RuO(CH2CHCH2)* → RuO* + CH2CHCH2* on Ru(0001) by r2SCAN+rVV10//rev-vdW-DF2 (remark: the same calculation in rev-vdW-DF2 missed its lab check) -> reaction barrier measured from the adsorbed reactant 0.79 eV
CF4/W(110), clean surface, coverage 0.88 per nm², intact by vdW-DF2 (remark: the same calculation in r2SCAN+rVV10 missed its lab check) -> adsorption energy (negative if bound) -0.16 eV
the reaction RuCl4* + H* → RuCl3* + HCl* on Al-terminated RuAl(100) by optB88-vdW//rev-vdW-DF2 (remark: the same calculation in rev-vdW-DF2 missed its lab check; only an estimate, as no saddle converged) -> transition-state energy relative to the separately adsorbed reactants 2.75 eV
the Σ99 (557)[1-10] symmetric tilt grain boundary in fcc Ir by RPBE (remark: not checked against measurements; a lower structure may exist) -> work of separation of the interface 3.26 J m⁻²
inward diffusion of N at the Rh(111) surface, the most weakly bound atom of an adsorbed layer of 10.6 N atoms/nm² (6 per cell), with the others left on the surface, from its most stable site on the surface to that up to 2.15 Å deep by BEEF-vdW on rescaled rev-vdW-DF2 geometries (remark: not checked against measurements; metastable, as a structure with two adatoms bonded lies lower; the saddle leads to a state with a displaced host atom) -> overall energy barrier without zero-point correction 0.97 eV
reaction SiH2Cl2* → SiH2Cl* + Cl* on Si-terminated CoSi2(111) precovered with 6.3 CH2CHCH2 per nm², 1.12 nm² cell by RPBE//rev-vdW-DF2 (remark: the surface itself rearranges; the layer rearranges into a higher form than its reference, and a lower one may exist; the search may have missed a lower arrangement of the layer; only an estimate, as no saddle converged; the reactant is unbound in this method, so this means little) -> reaction barrier measured from the adsorbed reactant 8.60 eV
fluorine-terminated m-HfO2(-111) with a F surface density of 18.3 nm⁻², reaction Hf(C2H5)2* + F* + C2H6(g) → Hf(C2H5)3* + HF(g) at a top Hf atom (originally bonded to already come out onto the surface, 6.3 Å from its site, and has 6 F), in a rebuilt form of the surface, 1.31 nm² cell by r2SCAN+rVV10 (remark: not checked against measurements; the surface has many rebuilt forms, and lower ones may exist; the surface is metastable, as it has a lower form) -> reaction energy of ligand uptake 2.61 eV
LiAl (lithium aluminide) (space group Fd-3m, No. 227), randomly placed Al vacancies, 6.2 per 100 lattice sites, or 12% of the Al sites by DFT (PBEsol) (remark: many defects may have changed form on relaxing) -> ρ 1.63 g/cm³, ΔV/V0 vs. the defect-free crystal with equal site count (uncertainty ≥ 0.5 percentage points) -2.3 %
isolated He⁰–Y⁰ atom pair, lowest electronic state found, spin-unrestricted by scalar-relativistic r2SCAN -> ⟨S^2⟩ at 2.2 Å separation 1.25, ⟨S^2⟩ at 2.4 Å separation 1.25, ⟨S^2⟩ at 2.6 Å separation 1.24, ⟨S^2⟩ at 2.8 Å separation 1.23, ⟨S^2⟩ at 3 Å separation 1.22, ⟨S^2⟩ at 3.25 Å separation 1.21
In-substituted AlN in the rocksalt structure (In cation-site fraction 8.33%), stress-free, one quasi-random Al44In4N48 cell by DFT-LDA (remark: the same calculation in r2SCAN+rVV10 missed its lab check) -> ΔE vs. wurtzite (B4) 309.4 meV per formula unit
elementary step CH3N* → CH2N* + H* at the Al/Co-terminated (110) surface of CoAl by r2SCAN+rVV10//rev-vdW-DF2 (remark: not checked against measurements; the slab's lower magnetic state isn't used) -> reaction energy for separately adsorbed reactants and products -0.58 eV
amorphous InGaZnO_x (In/Ga/Zn molar ratio 3/1/2), Zn atom (bonded to 4 O at 1.89 to 2.08 Å), defect-free, quenched sample 1 by HSE06 on r2SCAN geometries (remark: such values missed their lab check; a learned potential made the glass) -> nuclear quadrupole coupling constant C_Q of ⁶⁷Zn -27.6 MHz
B- and P-doped silica glass with B:P:Si = 3:2:14 (simulated as Si28B6P4O75), reaction P=O + H2O → P(OH)-OH of one molecule with one P=O bond, at one 1.45 Å bond picked as typical, with the attacked P bonded to O at 1.45, O at 1.57, O at 1.57 and O at 1.58 Å, and the double bond's O to P at 1.45 Å, the 2nd of 2 such, before the molecule comes by r2SCAN+rVV10 (remark: the glass is a bond-switching model) -> Bader charge on P at the site of attack 3.75 e, Bader charge on the O atom of the double bond -1.46 e
interstitial H near the interfaces of ZrO2 over SiO2 on Si(001), 1.0 Å into the Si from interface 1, the upper (001) face of Si against SiO2, bonded to 2 Si at charge +1, bonded to 1 Zr at charge -1 by TASK (remark: one site in one model; one charge is only metastable; its depth differs with its charge; the same calculation in HSE06 missed its lab check) -> ε(+1/-1) − E_VBM, Si -0.26 eV
amorphous HfO2 with 6.7 OH per nm², reaction [C5H9O2]* + HfCp(NMe2)3 → NMe2* + [C5H9O2]Hf(C5H5)(NMe2)2* (HfCp(NMe2)3 = (cyclopentadienyl)tris(dimethylamido)hafnium) at a full inhibitor layer of pivalic acid (bound by tBuCOOH + OH* → C5H9O2* + H2O; 3.3 per nm²), 1.19 nm² cell, gas at 10 Pa by transition-state theory on HSE06-D3(BJ)//r2SCAN+rVV10 (remark: not checked against measurements; from a constrained structure, not a true saddle; one patch of a glass that a learned potential made; with estimated vibrations) -> log10 of the rate constant from the adsorbed state in s⁻¹ at 250 °C -20.0
gas-phase FeI(CO)3 fragmenting into Fe(CO)3 and atomic iodine by PBE0-D3(BJ)//ωB97X-D3(BJ) (remark: not checked against measurements; a ground state's spin is unsure) -> 0 K bond dissociation energy 2.50 eV